DFT results

formula  symmetry  case  functional  remark  result  experiment
SSn3  Pmm2  -  HSE06  doubtful  density of states within about 0.2 eV of the Fermi energy 0.289 states/eV per atom; Fermi velocity averaged over the Fermi surface 9.868 10⁵ m/s  -
CoFe5Ni  Cm  biaxially strained by -3% in the (100) plane  GAM  -  density of states within about 0.2 eV of the Fermi energy 0.792 states/eV per atom; spin polarization ratio near the Fermi energy -66.77 %; largest single-site spin moment (m_max) 2.886 μ_B; energy relative to the unstrained structure 18.65 meV per atom; average in-plane stress (σ_xx + σ_yy)/2 (tensile > 0) -8.028 GPa  -
Au5Ta  P4/mmm  -1.5% uniaxial deformation along [100]  PBEsol  -  density of states within about 0.2 eV of the Fermi energy 0.461 states/eV per atom; energy relative to the unstrained structure 1.196 meV per atom; uniaxial normal stress (compression negative) -1.421 GPa  -
Pd5Ag2Te  I4mm  +2.4% uniaxial strain along [001], other dimensions held  LDA  -  density of states within about 0.2 eV of the Fermi energy 0.515 states/eV per atom  -
2H-tantalum diselenide  -  under uniaxial strain of -3% in the [11-20] direction, other dimensions fixed  r2SCAN+D3(BJ)  -  density of states within about 0.2 eV of the Fermi energy 0.762 states/eV per atom; energy relative to the unstrained structure 11.05 meV per atom; uniaxial normal stress (compression negative) -5.546 GPa  -
PSU  I4/mmm  -  r²SCAN  -  density of states within about 0.2 eV of the Fermi energy 0.929 states/eV per atom; spin polarization ratio near the Fermi energy 71.61 %; largest single-site spin moment (m_max) 2.081 μ_B  PSU (ZrSiS type, P4/nmm): ordered moment = 1.6 μB (for U)
Ga4N2AsSb  P3m1  -  WC  -  density of states within about 0.2 eV of the Fermi energy 0.217 states/eV per atom  -
Al6Co  R-3m  -  PBEsol  -  density of states within about 0.2 eV of the Fermi energy 0.454 states/eV per atom; spin polarization ratio near the Fermi energy -12.79 %; largest single-site spin moment (m_max) 0.507 μ_B  -